First-principles data

According to transition-state theory on r2SCAN+rVV10, the reaction O-[C3H9Si]* + SiH(NMe2)3 → O-SiH(NMe2)2* + [C3H9Si]NMe2 (SiH(NMe2)3 = tris(dimethylamino)silane) at a full inhibitor layer of (dimethylamino)trimethylsilane (bound by SiMe3(NMe2) + H* → SiC3H9* + C2H7N; 2.8 per nm²) on amorphous SiO2 with 4.1×10¹⁴ OH/cm² (supercell area 1.45 nm², p_gas = 10 Pa) (remark: not checked against measurements; one patch of a glass that a learned potential made; the slab has a lower form; with estimated vibrations) has a base-10 logarithm of the per-site net rate in s⁻¹ at 150 °C, assuming no competing reactions of -30.2, a base-10 logarithm of the per-site net rate in s⁻¹ at 250 °C, assuming no competing reactions of -25.1 and a base-10 logarithm of the per-site net rate in s⁻¹ at 350 °C, assuming no competing reactions of -21.6.

According to r2SCAN on r2SCAN+rVV10 geometries, a Cl atom (bonded to Si) of intact adsorbed SiCl2 on adsorbate-free Ru (0001) facet (adsorbate coverage of 0.99 per nm²) (remark: at best metastable, as a reacted form is lower) has a Bader charge on Cl in the ground state of -0.74 e, a net Bader charge of the core-ionized chlorine atom, core-hole charge included of -0.07 e and a Bader electron gain ΔN of the adsorbate in response to core ionization (overestimates the transferred charge) of 0.80.

According to PBEsol ΔSCF on r2SCAN geometries, an Au-vacancy complex (V_{Si}–Au_{Si}) in diamond cubic elemental silicon in No. 227 (charge -1, atom: Au with 6 Si at 2.65 to 2.66 Å, part of the defect) (remark: such values missed their lab check, which had only other elements; the reference defect: the ground state's spin is unsure; one k-point can split like atoms by about 0.3 eV; the frozen core may make Au's shifts too large; less sure, as charge may have moved towards the hole) has an Au 4f BE shift referenced to the gold-on-silicon defect with charge -1 of 0.47 eV.

At the r²SCAN level, the O-site N dopant in a-InGaZnO4 (O site with Ga–O = 1.91 Å and In–O = 2.14, 2.26, 2.33 Å before defect formation) (remark: a learned potential made the glass; not checked against measurements, and a related check on crystals missed; the RPA puts such levels lower in energy; one site in one model) shows a (+1/-1) defect level below the bottom of the conduction band of 0.99 eV.

At the transition-state theory on rev-vdW-DF2//r2SCAN+rVV10 level, the reaction Ru(tmm)(CO)3 → C7H5O3Ru* + H* (by C-H scission; Ru(tmm)(CO)3 = tricarbonyl(trimethylenemethane)ruthenium) at a full inhibitor layer of butanal (bound by butanal → C4H7O* + ½ H2; 5.9 per nm²) on bare (110) face of molybdenum (supercell area 1.54 nm², p_gas = 10 Pa) (remark: not checked against measurements; a higher saddle may lie on the way; an unconfirmed saddle; assumes that the H is carried off; the inhibitors move aside, over an unknown barrier; with estimated vibrations) shows a base-10 logarithm of the per-site net rate in s⁻¹ at 150 °C, assuming no competing reactions of -37.6, a base-10 logarithm of the per-site net rate in s⁻¹ at 250 °C, assuming no competing reactions of -31.0 and a base-10 logarithm of the per-site net rate in s⁻¹ at 350 °C, assuming no competing reactions of -26.5.

According to HSE06 ΔSCF on r2SCAN+rVV10 geometries, a surface O atom (bonded to 2 Hf; level with the surface's top heavy atom; one of 3 alike) of clean m-HfO2(-111) (remark: its lab check passed, but had no case like this) has an O 1s BE (vs. E_vac, one-point calibration to experiment) of 534.31 eV and an EB(O 1s) − EB(substrate O 1s) of -1.18 eV.

At the transition-state theory on RPBE//r2SCAN+rVV10 level, the ligand transfer F* + SiCl4 → Cl* + SiFCl3, which hands Cl to a top Al atom (originally bonded to 3 O and 3 F) on fluorinated α-Al2O3(0001) with 15.3×10¹⁴ F/cm² (lateral cell area of 1.37 nm²) (remark: r2SCAN+rVV10 missed its lab check on barriers; a higher saddle may lie on the way; a surface atom is also pulled from its site) shows a log10 of the reaction rate per free site (s⁻¹) from the gas at 1 Torr and 150 °C of -31.4, a log10 of the reaction rate per free site (s⁻¹) from the gas at 1 Torr and 250 °C of -25.0 and a log10 of the reaction rate per free site (s⁻¹) from the gas at 1 Torr and 350 °C of -20.7.

At the optB88-vdW//r2SCAN+rVV10 level, the reaction Ru(PhEt)(Et-chd) → Ru(PhEt)* + Et-chd (Ru(PhEt)(Et-chd) = (1-ethyl-1,4-cyclohexadiene)(ethylbenzene)ruthenium) on β-Si3N4(0001) with 6.0 OH and 6.0 NH per nm² (1.50 nm² cell) (remark: r2SCAN+rVV10 missed its lab check on barriers; a lower path may exist; from a constrained structure, not a true saddle; the slab has a lower form) shows a transition-state energy relative to the adsorbed state of 2.75 eV and a TS energy relative to separated reactants of 1.69 eV.

At the RPBE//r2SCAN+rVV10 level, the reaction CH3O3S* + H2 → MeSO3H + H* at a full inhibitor layer of methanesulfonic acid (bound by MeSO3H → CH3SO3* + ½ H2; 6.1 per nm²) on bare (110) face of tungsten (lateral cell area: 1.48 nm²) (remark: r2SCAN+rVV10 missed its lab check on layers' densities and losses; a higher saddle may lie on the way) shows a transition-state energy relative to the adsorbed state of 0.96 eV and a TS energy relative to separated reactants of 0.97 eV.

According to r²SCAN, N on O's site in amorphous In2O3 (at an O site originally bonded to In at 2.15 Å, In at 2.17 Å, In at 2.20 Å, In at 2.33 Å) (remark: a learned potential made the glass; not checked against measurements, and a related check on crystals missed; a single hole may be bound too weakly; one site in one model) has a correlation energy U of 0.41 eV.

At the ωB97M-V//ωB97X-D3(BJ) level, the gas-phase dissociation Ti(OMe)4 → Ti(OMe)3 + OCH3 (remark: not checked against measurements) shows a bond dissociation energy (BDE) at 0 K of 3.81 eV.

According to r²SCAN, off-center O on the Al site in nickel monoaluminide in No. 221 has a relaxation volume V_rel calculated with a supercell of 216 lattice sites of 0.8 Å^3, a nearest defect atom–Al distance of 1.78 Å and a displacement of the O defect atom from its site center of 1.27 Å.